Computed values

Q: What does DFT-r2SCAN give for Zn5S2SeTe2 in I-4m2 (remark: without LO-TO splitting)?
A: The highest optical phonon frequency at Γ is 298 cm⁻¹.

Task: estimate the DFT-HSE06 result for Zn3Sc2Os in P4/mmm (remark: without LO-TO splitting).
Answer: highest optical phonon frequency at Γ 325 cm⁻¹